Computed values

Crystal  Symmetry  System  Theory  Result
AlSb  Cmcm  +1.5% uniaxial strain along [010]  PET-OMat-S (machine-learned potential)  energy difference ΔE with respect to the unstrained lattice 0.964 meV per atom; axial stress under uniaxial loading (tensile positive) 0.795 GPa
HfZrSi2O8  C222  +0.5% uniaxial strain along [100]  DFT (PBE)  average volume per atom 11.6 Å3/atom
ScSe₂Te₂V  P-6m2  -  DFT (r2SCAN)  net magnetic moment μ 0.23 μB per atom
B₂In₂PSb₃  P3m1  -  PET-OMAD-S (machine-learned potential)  B0 65 GPa